Simulation summary

r2SCAN run on amorphous mixed oxide of indium, gallium and zinc in the atomic proportions 1:4:1, O atom (bonded to 3 Ga; 2.78 Å from the defect) at an O vacancy (charge 0; the missing O was bonded to 2 Ga and 1 Zn; nearest metals Zn at 1.3 Å, Ga at 1.5 Å, Ga at 2.9 Å, Ga at 3.2 Å and Ga at 3.3 Å) (remark: not checked against measurements; a learned potential made the glass; with the core hole its sign may differ) finished: O 1s XPS binding energy shift (initial-state approximation) referenced to the mean of all O sites in the defect-free film = 0.32 eV, O 1s binding energy shift in the initial-state approximation, relative to the same atom without the defect = -0.26 eV
r2SCAN run on amorphous oxide of Ga and Zn in the atomic ratio 1:1, O atom (bonded to 3 Ga; 3.12 Å from the defect) at an O vacancy with one H 2.2 Å away (charge -1; as H on metal; the missing O was bonded to 2 Ga and 2 Zn; the metals nearest to the vacant site are Ga at 1.4 Å, Ga at 1.6 Å, Zn at 2.1 Å, Zn at 2.6 Å and Zn at 2.7 Å) (remark: not checked against measurements; a learned potential made the glass; metals trap two of the electrons; without the cell's charged background, about 0.2 eV higher per unit of positive charge; with the core hole its sign may differ) finished: O 1s XPS binding energy shift (initial-state approximation) referenced to the mean of all O sites in the defect-free film = -0.63 eV, O 1s binding energy shift in the initial-state approximation, relative to the same atom without the defect = -0.18 eV
r2SCAN run on amorphous mixed oxide of indium, gallium and zinc in the atomic proportions 3:1:1, O atom (bonded to 4 In; 3.14 Å from the defect) at an O vacancy (charge 0; the missing O was bonded to 1 In and 2 Ga; nearest metals In at 1.5 Å, Ga at 1.6 Å, Ga at 2.4 Å, Zn at 2.7 Å and In at 3.4 Å) (remark: not checked against measurements; a learned potential made the glass; with the core hole its sign may differ) finished: O 1s XPS binding energy shift (initial-state approximation) referenced to the mean of all O sites in the defect-free film = 0.07 eV, O 1s binding energy shift in the initial-state approximation, relative to the same atom without the defect = 0.33 eV
r2SCAN run on amorphous oxide of In and Zn in the atomic ratio 5:1, O atom (bonded to 3 In; 3.48 Å from the defect) at interstitial H (charge +1; as a hydroxyl; nearest metals Zn at 2.4 Å, In at 2.7 Å, In at 2.8 Å, In at 3.0 Å and In at 3.5 Å) (remark: not checked against measurements; a learned potential made the glass; without the cell's charged background, about 0.2 eV higher per unit of positive charge; with the core hole its sign may differ) finished: O 1s XPS binding energy shift (initial-state approximation) referenced to the mean of all O sites in the defect-free film = -0.72 eV, O 1s binding energy shift in the initial-state approximation, relative to the same atom without the defect = -0.32 eV
r2SCAN run on amorphous oxide of Ga and Zn in the atomic ratio 2:1, O atom (bonded to 3 Ga; 3.61 Å from the defect) at an O vacancy (charge +2; the missing O was bonded to 2 Ga and 1 Zn; nearest metals Zn at 2.2 Å, Ga at 2.7 Å, Ga at 3.3 Å, Ga at 3.5 Å and Zn at 3.5 Å) (remark: not checked against measurements; a learned potential made the glass; without the cell's charged background, about 0.2 eV higher per unit of positive charge; with the core hole its sign may differ) finished: O 1s XPS binding energy shift (initial-state approximation) referenced to the mean of all O sites in the defect-free film = 0.35 eV, O 1s binding energy shift in the initial-state approximation, relative to the same atom without the defect = 0.27 eV
r2SCAN run on amorphous mixed oxide of indium, gallium and zinc in the atomic proportions 3:2:1, O atom (bonded to 2 In and 2 Ga; 3.62 Å from the defect) at interstitial H (charge -1; as H on metal; nearest metals In at 1.8 Å, Ga at 2.4 Å, Ga at 2.9 Å, In at 2.9 Å and Zn at 3.0 Å) (remark: not checked against measurements; a learned potential made the glass; usually not the lowest form at this charge; without the cell's charged background, about 0.2 eV higher per unit of positive charge; with the core hole its sign may differ) finished: O 1s XPS binding energy shift (initial-state approximation) referenced to the mean of all O sites in the defect-free film = 0.17 eV, O 1s binding energy shift in the initial-state approximation, relative to the same atom without the defect = -0.18 eV
r2SCAN run on amorphous In-Ga-Zn oxide (In:Ga:Zn = 2:3:1), O atom (bonded to 2 In and 1 Ga; 3.83 Å from the defect) at interstitial H (charge +1; as a hydroxyl; nearest metals Ga at 2.4 Å, Ga at 2.5 Å, Ga at 3.2 Å, Ga at 3.2 Å and In at 3.5 Å) (remark: not checked against measurements; a learned potential made the glass; includes a lasting rearrangement of the glass; without the cell's charged background, about 0.2 eV higher per unit of positive charge; with the core hole its sign may differ) finished: O 1s XPS binding energy shift (initial-state approximation) referenced to the mean of all O sites in the defect-free film = -0.44 eV, O 1s binding energy shift in the initial-state approximation, relative to the same atom without the defect = 0.03 eV
r2SCAN run on amorphous mixed oxide of indium, gallium and zinc in the atomic proportions 5:1:6, O atom (bonded to 2 In and 2 Zn; 2.57 Å from the defect) at interstitial H (charge +1; as a hydroxyl; nearest metals In at 2.6 Å, In at 2.6 Å, Zn at 2.7 Å, Zn at 2.7 Å and In at 3.0 Å) (remark: not checked against measurements; a learned potential made the glass; without the cell's charged background, about 0.2 eV higher per unit of positive charge; with the core hole its sign may differ) finished: O 1s XPS binding energy shift (initial-state approximation) referenced to the mean of all O sites in the defect-free film = -0.35 eV, O 1s binding energy shift in the initial-state approximation, relative to the same atom without the defect = -0.15 eV
r2SCAN run on amorphous In-Zn oxide (In:Zn = 2:1), O vacancy (charge +2) (remark: not checked against measurements; a learned potential made the glass; without the cell's charged background, about 0.2 eV higher per unit of positive charge; with the core hole its sign may differ; some sites aren't minima in HSE06; some sites include a lasting rearrangement of the glass) finished: average over 35 defect sites of the mean initial-state O 1s core-level binding-energy shift of O atoms within 4 Å of the defect, relative to the same atoms without the defect = 0.16 eV, initial-state chemical shift of the O 1s binding energy (average for neighbouring O atoms up to 4 Å from the defect, relative to their own defect-free values, lower end of the range over 35 sites) = -0.16 eV, initial-state O 1s binding energy shift (averaged over O atoms within 4 Å of the defect, relative to the same atoms in the defect-free structure, maximum of 35 sites) = 0.41 eV
r2SCAN run on amorphous In-Ga-Zn oxide (In:Ga:Zn = 1:1:2), O atom (bonded to 1 In, 2 Ga and 1 Zn; 3.28 Å from the defect) at an O vacancy (charge +2; the missing O was bonded to 2 In and 1 Ga; nearest metals In at 2.3 Å, In at 2.3 Å, Ga at 3.2 Å, Ga at 3.3 Å and Ga at 3.3 Å) (remark: not checked against measurements; a learned potential made the glass; includes a lasting rearrangement of the glass; without the cell's charged background, about 0.2 eV higher per unit of positive charge; with the core hole its sign may differ) finished: O 1s XPS binding energy shift (initial-state approximation) referenced to the mean of all O sites in the defect-free film = 0.34 eV, O 1s binding energy shift in the initial-state approximation, relative to the same atom without the defect = 0.14 eV
r2SCAN run on amorphous mixed oxide of indium, gallium and zinc in the atomic proportions 1:3:2, O atom (bonded to 1 In and 2 Ga; 3.04 Å from the defect) at an O vacancy with one H 2.2 Å away (charge -1; as H on metal; the missing O was bonded to 3 Ga; the metals nearest to the vacant site are Ga at 1.6 Å, Ga at 1.6 Å, Ga at 2.5 Å, Ga at 3.2 Å and Ga at 3.3 Å) (remark: not checked against measurements; a learned potential made the glass; metals trap two of the electrons, and in HSE06 such forms are almost never as stable as charge +1; without the cell's charged background, about 0.2 eV higher per unit of positive charge; with the core hole its sign may differ) finished: O 1s XPS binding energy shift (initial-state approximation) referenced to the mean of all O sites in the defect-free film = 0.03 eV, O 1s binding energy shift in the initial-state approximation, relative to the same atom without the defect = -0.03 eV
r2SCAN run on amorphous In-Ga-Zn oxide (In:Ga:Zn = 2:1:3), O atom (bonded to 1 Ga and 2 Zn; 2.83 Å from the defect) at an O vacancy holding one H (charge -1; as H on metal; the missing O was bonded to 1 Ga and 3 Zn; nearest metals Ga at 1.8 Å, Zn at 1.9 Å, Zn at 2.5 Å, Zn at 2.9 Å and Zn at 3.3 Å) (remark: not checked against measurements; a learned potential made the glass; it may ionize in a larger cell; metals trap two of the electrons, and in HSE06 such forms are almost never as stable as charge +1; without the cell's charged background, about 0.2 eV higher per unit of positive charge; with the core hole its sign may differ) finished: O 1s XPS binding energy shift (initial-state approximation) referenced to the mean of all O sites in the defect-free film = 0.11 eV, O 1s binding energy shift in the initial-state approximation, relative to the same atom without the defect = 0.27 eV
r2SCAN run on amorphous mixed oxide of indium, gallium and zinc in the atomic proportions 4:2:3, O atom (bonded to 4 Ga; to 3 Ga without the defect; 3.86 Å from the defect) at an O vacancy with one H 2.8 Å away (charge -1; as H on metal; the missing O was bonded to 3 In; the metals nearest to the vacant site are In at 1.9 Å, In at 2.0 Å, In at 2.5 Å, In at 3.1 Å and In at 3.2 Å) (remark: not checked against measurements; a learned potential made the glass; metals trap two of the electrons, and in HSE06 such forms are almost never as stable as charge +1; without the cell's charged background, about 0.2 eV higher per unit of positive charge; with the core hole its sign may differ) finished: O 1s XPS binding energy shift (initial-state approximation) referenced to the mean of all O sites in the defect-free film = -0.41 eV, O 1s binding energy shift in the initial-state approximation, relative to the same atom without the defect = -0.28 eV
r2SCAN run on amorphous oxide of Ga and Zn in the atomic ratio 1:2, O atom (bonded to 1 Ga and 3 Zn; 3.56 Å from the defect) at an O vacancy with one H 4.0 Å away (charge -1; as H on metal; the missing O was bonded to 1 Ga and 2 Zn; the metals nearest to the vacant site are Zn at 1.4 Å, Zn at 1.7 Å, Ga at 2.1 Å, Ga at 3.1 Å and Zn at 3.2 Å) (remark: not checked against measurements; a learned potential made the glass; metals trap two of the electrons, and in HSE06 such forms are almost never as stable as charge +1; without the cell's charged background, about 0.2 eV higher per unit of positive charge; with the core hole its sign may differ) finished: O 1s XPS binding energy shift (initial-state approximation) referenced to the mean of all O sites in the defect-free film = 0.33 eV, O 1s binding energy shift in the initial-state approximation, relative to the same atom without the defect = 0.08 eV
r2SCAN run on amorphous oxide of In and Zn in the atomic ratio 1:1, O atom (bonded to 4 In; 3.51 Å from the defect) at interstitial H (charge +1; as a hydroxyl; nearest metals In at 2.6 Å, In at 2.7 Å, In at 2.8 Å, Zn at 3.0 Å and In at 3.1 Å) (remark: not checked against measurements; a learned potential made the glass; without the cell's charged background, about 0.2 eV higher per unit of positive charge; with the core hole its sign may differ) finished: O 1s XPS binding energy shift (initial-state approximation) referenced to the mean of all O sites in the defect-free film = 0.45 eV, O 1s binding energy shift in the initial-state approximation, relative to the same atom without the defect = 0.25 eV
r2SCAN run on amorphous Ga2O3 (a-Ga2O3), O atom (bonded to 3 Ga; 3.19 Å from the defect) (the lower in shift of 2 such) at interstitial H (charge -1; as a hydroxyl; nearest metals Ga at 2.4 Å, Ga at 2.5 Å, Ga at 2.6 Å, Ga at 2.6 Å and Ga at 2.9 Å) (remark: not checked against measurements; a learned potential made the glass; metals trap two of the electrons; includes a lasting rearrangement of the glass; without the cell's charged background, about 0.2 eV higher per unit of positive charge; with the core hole its sign may differ) finished: O 1s XPS binding energy shift (initial-state approximation) referenced to the mean of all O sites in the defect-free film = -0.55 eV, O 1s binding energy shift in the initial-state approximation, relative to the same atom without the defect = -0.92 eV
r2SCAN run on amorphous In-Ga oxide (In:Ga = 1:2), O atom (bonded to 2 In and 1 Ga; 3.30 Å from the defect) at interstitial H (charge +1; as a hydroxyl; nearest metals Ga at 2.4 Å, In at 2.6 Å, In at 2.7 Å, In at 3.0 Å and Ga at 3.1 Å) (remark: not checked against measurements; a learned potential made the glass; without the cell's charged background, about 0.2 eV higher per unit of positive charge; with the core hole its sign may differ) finished: O 1s XPS binding energy shift (initial-state approximation) referenced to the mean of all O sites in the defect-free film = -0.79 eV, O 1s binding energy shift in the initial-state approximation, relative to the same atom without the defect = -0.06 eV
r2SCAN run on amorphous mixed oxide of indium, gallium and zinc in the atomic proportions 1:3:6, O atom (bonded to 1 Ga and 2 Zn; 3.12 Å from the defect) at an O vacancy with one H 2.9 Å away (charge -1; as H on metal; the missing O was bonded to 1 Ga and 3 Zn; the metals nearest to the vacant site are Zn at 1.7 Å, Ga at 1.7 Å, Zn at 1.7 Å, Zn at 2.6 Å and Zn at 2.9 Å) (remark: not checked against measurements; a learned potential made the glass; metals trap two of the electrons, and in HSE06 such forms are almost never as stable as charge +1; without the cell's charged background, about 0.2 eV higher per unit of positive charge; with the core hole its sign may differ) finished: O 1s XPS binding energy shift (initial-state approximation) referenced to the mean of all O sites in the defect-free film = -0.02 eV, O 1s binding energy shift in the initial-state approximation, relative to the same atom without the defect = -0.04 eV
r2SCAN run on underdense amorphous InGaZnO4 of density 5.24 g/cm³, O atom (bonded to 2 In and 1 Zn; 2.77 Å from the defect) at an O vacancy with one H 2.4 Å away (charge -1; as H on metal; the missing O was bonded to 1 Ga and 2 Zn; the metals nearest to the vacant site are Zn at 1.5 Å, Ga at 1.6 Å, Zn at 1.6 Å, Zn at 3.5 Å and Ga at 3.6 Å) (remark: not checked against measurements; a learned potential made the glass; metals trap two of the electrons, and in HSE06 such forms are almost never as stable as charge +1; without the cell's charged background, about 0.2 eV higher per unit of positive charge; with the core hole its sign may differ) finished: O 1s XPS binding energy shift (initial-state approximation) referenced to the mean of all O sites in the defect-free film = -0.33 eV, O 1s binding energy shift in the initial-state approximation, relative to the same atom without the defect = -0.07 eV
r2SCAN run on amorphous In-Ga-Zn oxide (In:Ga:Zn = 1:1:4), O atom (bonded to 1 Ga and 3 Zn; 2.81 Å from the defect) at an O vacancy with one H 2.9 Å away (charge -1; as H on metal; the missing O was bonded to 4 Zn; the metals nearest to the vacant site are Zn at 1.1 Å, Zn at 1.6 Å, Zn at 2.2 Å, Zn at 3.2 Å and Zn at 3.3 Å) (remark: not checked against measurements; a learned potential made the glass; metals trap two of the electrons, and in HSE06 such forms are almost never as stable as charge +1; includes a lasting rearrangement of the glass; without the cell's charged background, about 0.2 eV higher per unit of positive charge; with the core hole its sign may differ) finished: O 1s XPS binding energy shift (initial-state approximation) referenced to the mean of all O sites in the defect-free film = 0.20 eV, O 1s binding energy shift in the initial-state approximation, relative to the same atom without the defect = 0.14 eV
r2SCAN run on amorphous In2O3 (a-In2O3), O atom (bonded to 3 In; 2.83 Å from the defect) at interstitial H (charge -1; as a hydroxyl; nearest metals In at 2.5 Å, In at 2.6 Å, In at 2.8 Å, In at 2.9 Å and In at 3.0 Å) (remark: not checked against measurements; a learned potential made the glass; it may ionize in a larger cell; metals trap two of the electrons, and in HSE06 such forms are almost never as stable as charge +1; includes a lasting rearrangement of the glass; without the cell's charged background, about 0.2 eV higher per unit of positive charge; with the core hole its sign may differ) finished: O 1s XPS binding energy shift (initial-state approximation) referenced to the mean of all O sites in the defect-free film = 0.19 eV, O 1s binding energy shift in the initial-state approximation, relative to the same atom without the defect = -0.02 eV
r2SCAN run on amorphous oxide of In and Ga in the atomic ratio 2:1, O atom (bonded to 3 In and 1 Ga; to 3 In without the defect; 3.63 Å from the defect) at two interstitial H from a split H2 (charge 0; as one H on metal and a hydroxyl; the metals nearest to either H are In at 1.8 Å, Ga at 2.6 Å, In at 2.7 Å, In at 2.7 Å and In at 2.8 Å) (remark: not checked against measurements; a learned potential made the glass; with the core hole its sign may differ) finished: O 1s XPS binding energy shift (initial-state approximation) referenced to the mean of all O sites in the defect-free film = 0.46 eV, O 1s binding energy shift in the initial-state approximation, relative to the same atom without the defect = 0.33 eV
r2SCAN run on amorphous In-Zn oxide (In:Zn = 1:5), O atom (bonded to 4 Zn; 3.64 Å from the defect) at an O vacancy holding two H (charge 0; as two H on metals; the missing O was bonded to 4 Zn; nearest metals Zn at 1.9 Å, Zn at 1.9 Å, Zn at 2.3 Å, Zn at 2.4 Å and Zn at 3.1 Å) (remark: not checked against measurements; a learned potential made the glass; with the core hole its sign may differ) finished: O 1s XPS binding energy shift (initial-state approximation) referenced to the mean of all O sites in the defect-free film = -0.07 eV, O 1s binding energy shift in the initial-state approximation, relative to the same atom without the defect = -0.04 eV
r2SCAN run on amorphous oxide of Ga and Zn in the atomic ratio 5:1, O atom (bonded to 3 Ga; 3.23 Å from the defect) at interstitial H (charge +1; as a hydroxyl; nearest metals Ga at 2.4 Å, Ga at 2.4 Å, Ga at 2.4 Å, Ga at 2.5 Å and Ga at 2.9 Å) (remark: not checked against measurements; a learned potential made the glass; without the cell's charged background, about 0.2 eV higher per unit of positive charge; with the core hole its sign may differ) finished: O 1s XPS binding energy shift (initial-state approximation) referenced to the mean of all O sites in the defect-free film = 0.49 eV, O 1s binding energy shift in the initial-state approximation, relative to the same atom without the defect = 0.12 eV